Simulation summary

a single Ru adatom on Cu(100) with Si in a quarter of its top layer
functional: RPBE
remark: the same calculation in r2SCAN+rVV10 missed its lab check on metal adatoms; the adatom is metastable, as it's lower once it enters or rearranges the surface; functionals disagree on its spin; the added element's arrangement is assumed
adatom binding energy relative to the free atom (negative = bound): -4.029 eV

hydrogen interstitial close to the amorphous Al2O3/amorphous InGa3Zn2O8 interface, 0.6 Å into the amorphous InGa3Zn2O8 from interface 1, bonded to 1 O at charge +1, bonded to 1 Ga + 1 Zn at charge -1
functional: HSE06 hybrid DFT
remark: one site in one model; the H stays a proton, with its electrons on the stack's own atoms; this method missed its lab check
isotropic Ga-69 hyperfine coupling constant of the atom with the largest spin density, charge state 0: 3575.8 MHz

gaseous BCl(OEt), name: chloro(ethoxo)boron
functional: ωB97M-V without VV10//ωB97X-D3(BJ)
net dipole moment: 2.79 D

bare (010) surface of NiSi (space group Pnma, b < a and b < c), surface Ni atom (bonded to 4 Si, and to Cl of the adsorbate; 0.2 Å above the adsorbate-free surface's top heavy atom) beside reacted SiMe2Cl2 (split into C2H6ClSi (on Ni and Si) and Cl (on Si)), coverage 0.89 per nm²
functional: r2SCAN on r2SCAN+rVV10 geometries
remark: the thin slab distorts; the surface is metastable, as it has a lower form; other products may be lower
Bader atomic charge q(Ni) in the electronic ground state: -0.38 e
final-state partial charge on Ni from Bader analysis, including the charge of the core hole: 0.00 e

amorphous oxide of In and Ga in the atomic ratio 3:1, O atom (neighbours In at 2.02 Å (which has 4 O), In at 2.06 Å (6 O), In at 2.22 Å (6 O); 3.05 Å from the defect) at an O vacancy holding one H (charge +1; as H on metal; the missing O was bonded to 3 In and 1 Ga; nearest metals Ga at 1.8 Å, In at 2.3 Å, In at 2.4 Å, In at 2.8 Å and In at 3.7 Å)
functional: HSE06 ΔSCF on r2SCAN geometries
remark: not checked against measurements; a learned potential made the glass; without the cell's charged background, about 0.2 eV higher per unit of positive charge
XPS chemical shift ΔEb of the O 1s level relative to its mean in the defect-free film: 0.34 eV

F on O's site in amorphous InGaZnO4 of low density (5.24 g/cm³), at an O site originally bonded to Ga at 1.80 Å, Ga at 1.87 Å, Zn at 1.95 Å
functional: HISS
remark: a learned potential made the glass; not checked against measurements; one site in one model
reaction energy Er for occupying the vacant O site from ½F2 (charge state going from 0 to +1, electron chemical potential at the CBM, negative if downhill): -4.28 eV
reaction energy Er for occupying the vacant O site from ½F2 (charge state going from +2 to +1, electron chemical potential at the CBM, negative if downhill): -4.52 eV

pair of neutral Se and Rb atoms in vacuum, lowest electronic state found, relative to the separate atoms
functional: scalar-relativistic LDA
remark: not checked against measurements
potential energy of interaction with the atoms 1.3 Å apart: 48.12 eV
potential energy of interaction with the atoms 1.4 Å apart: 32.11 eV
potential energy of interaction with the atoms 1.5 Å apart: 21.51 eV
potential energy of interaction with the atoms 1.6 Å apart: 14.47 eV
potential energy of interaction with the atoms 1.8 Å apart: 5.816 eV
potential energy of interaction with the atoms 2 Å apart: 1.339 eV

the gas-phase reaction TeHI → TeH + I
functional: CCSD(T)//PBE0-D3(BJ)
remark: spin-orbit coupling is treated only roughly
ΔH_diss(298 K) of the bond: 153.1 kJ mol⁻¹

gas-phase reaction Zr(N(CH3)2)4 → ZrH(N(CH3)2)3 + CH3NCH2
functional: transition-state theory on PBE0-D3(BJ) with Lindemann falloff
remark: the same calculation in ωB97M-V missed its lab check on main-group rates; the saddle lies below the separated products
log10 of the pressure-dependent rate constant in s⁻¹ at 300 °C and 100 Pa of N2: -4.1

α-gallia, Br at the O position (BrO), in the growth that favours it most, with chemical potentials relative to the elements of -1.25 eV for Br and -3.34 eV for O
functional: r2SCAN with HSE06 band edges + a hydrogenic model with r2SCAN's band mass
remark: not converged with the cell's size; not checked against measurements
defect formation energy of the 0 charge state for EF at the valence band edge: 5.48 eV

tetragonal (P42/nmc) HfO2 with Ni on 3.12% of the cation sites and compensating vacancies on 1.56% of the O sites, stress-free, one quasi-random Hf31NiO63 cell
functional: r2SCAN+rVV10
remark: this method missed its lab check; the tetragonal cell is distorted, and is tetragonal only on average; the cell is held, and may deform if free; functionals disagree widely; the atoms moved further after the cell was relaxed, which leaves some stress
average low-frequency dielectric constant at constant strain: 60.9
minimum principal value of the static relative permittivity tensor at fixed strain: 18.9
intermediate principal value of the clamped static dielectric tensor: 40.6
maximum principal value of the clamped static dielectric tensor (constant strain): 123.1

Au_5/ML-WS2 (ML = monolayer), lowest heaped or upright form
functional: r2SCAN+rVV10
shortest Au-Au distance in the cluster: 2.63 Å
minimum distance to surface S atoms: 2.34 Å
Σq_Bader over the cluster atoms: 0.01 e
cluster net spin magnetic moment from Hirshfeld analysis: 0.7 μ_B
energy to detach the cluster from the support with its shape held frozen (positive if bound): 2.21 eV

NH3(a) → NH2(a) + H(a) on the Ru(0001) surface with a preadsorbed oxygen density of 11.8 atoms/nm², 1.02 nm² cell
functional: RPBE//rev-vdW-DF2
activation energy from the adsorbed reactant: 2.03 eV
reverse activation energy relative to the separately adsorbed products: 0.49 eV
ΔΔE_TS (covered − clean, each vs. gas phase): 0.24 eV

gaseous 1-methoxy-2-methyl-2-propanol (Hmmp), O atom (bonded to 2 C), isolated molecule
functional: PBEsol ΔSCF on r2SCAN+rVV10 geometries
O 1s binding energy (referenced to the vacuum level, calibrated to one measured line): 538.71 eV
ΔEB(O 1s) relative to O bound to 2 H in H2O(g): -1.19 eV

first transition state in the aqueous cleavage of the Si-Cl bond of SiCl(OH)2-Cl by water, 3 further explicit waters, in pure water, associative path; at this point: Si-O forms
functional: ωB97M-V/SMD//B3LYP-D4
Wiberg bond index of the Si–Cl bond to the leaving group: 0.73
IAO charge on the central Si atom: 1.59 e
IAO partial charge of the leaving chlorine atom: -0.45 e
Wiberg bond index of the forming Si–O bond: 0.23

OH on Mo(110) in the presence of preadsorbed Cp (2.3 × 10¹⁴ cm⁻²), 1.75 nm² cell
functional: r2SCAN+rVV10//rev-vdW-DF2
remark: the same calculation in rev-vdW-DF2 missed its lab check on clean surfaces; the clean surface's cell may differ in width
adsorption energy relative to that on the clean surface (positive = destabilized): 0.18 eV

amorphous In-Ga-Zn-O (In:Ga:Zn = 1:3:2), Ga atom (bonded to 3 O; to 4 O without the defect; 2.42 Å from the defect) at an O vacancy holding one H (charge +1; as H on metal; the missing O was bonded to 2 Ga and 1 Zn; nearest metals Ga at 1.9 Å, Zn at 1.9 Å, Ga at 2.4 Å, Ga at 3.7 Å and Zn at 3.9 Å)
functional: r2SCAN meta-GGA
remark: not checked against measurements; a learned potential made the glass; without the cell's charged background, about 0.2 eV higher per unit of positive charge; with the core hole its sign may differ
initial-state chemical shift of the Ga 1s binding energy from its mean in the defect-free film: 0.97 eV
Ga 1s binding energy shift without final-state effects, relative to the same atom in the absence of the defect: 1.22 eV

gas-phase reaction Si(NHMe)(NMe2)3 → SiH(NMe2)3 + HN=CH2
functional: transition-state theory on ωB97M-V//PBE0-D3(BJ)
remark: not checked against measurements
log10[k∞(200 °C)/s⁻¹]: -24.7
log10[k∞(300 °C)/s⁻¹]: -18.2
log10[k∞(400 °C)/s⁻¹]: -13.7

the reaction CH2C(CH2)NC(CH3)NCCH2* → CH3C(N)NC(CH2)CH2* + CH2C* on Ni-terminated δ-Ni2Si(100) (axes b < a < c)
functional: rev-vdW-DF2
C-N separation at the saddle point for the dissociating bond: 2.02 Å
magnitude of the TS imaginary frequency with the slab atoms held fixed: 235 cm^-1
net QTAIM charge on the adsorbate in the transition state: -1.47 e
zero-point energy contribution to the forward activation barrier: -0.09 eV

gaseous W(C6H6)2⁺, doublet, cation of: bis(benzene)tungsten
functional: ωB97X-D3(BJ)
center–ligand internuclear distance R(W–C): 2.273 Å
C6H6-W-C6H6 angle: 180 degrees

H-covered GaN(0001), reaction GaCl(g) + H* → GaHCl* (insertion in a surface bond) at a surface Ga atom, H on three top atoms in four, 1.05 nm² cell
functional: r2SCAN+rVV10
Bader partial charge of the reacting hydrogen atom at the transition state: -0.33 e

Co(acac)3 adsorbed on Co/Si-terminated CoSi(100) precovered with 15.4 Si per nm², 1.56 nm² cell, acac: acetylacetonate
functional: optB88-vdW//rev-vdW-DF2
remark: the same calculation in rev-vdW-DF2 missed its lab check on clean surfaces; the surface itself rearranges; the layer is metastable
ΔE_ads (negative for stable adsorption): -1.23 eV
adsorption energy relative to that on the clean surface (positive = destabilized): 1.08 eV

I2 stacking fault on (0001) in a random wurtzite Ga0.917In0.083N alloy, without segregation
functional: PBEsol on r2SCAN geometries
remark: the same calculation in r2SCAN missed its lab check
fault energy γ: 43.0 mJ/m²

surface obtained from bare a-HfO2 by exchanging 0.8 O per nm² for 2 Cl apiece, 1.20 nm² cell
functional: r2SCAN+rVV10
remark: one patch of a glass that a learned potential made
modification-induced vacuum level shift, measured against the potential deep inside the slab: 0.50 eV